First-principles data

crystal & case & theory & remark & O 1s XPS binding energy shift vs. the mean over O atoms in the defect-free film [eV] \\
\hline
amorphous In-Zn-O with In:Zn = 1:5 & O atom (of a hydroxyl; neighbours Zn at 2.01 Å (which has 4 O), Zn at 2.09 Å (4 O), In at 2.24 Å (5 O); H at 0.988 Å; 0.99 Å from the defect) at two interstitial H from a split H2 (charge 0; as one H on metal and a hydroxyl; the metals nearest to either H are Zn at 1.6 Å, Zn at 2.4 Å, Zn at 2.5 Å, In at 2.6 Å and In at 2.7 Å) & r²SCAN ΔSCF & a learned potential made the glass; includes a lasting rearrangement of the glass & 1.44 \\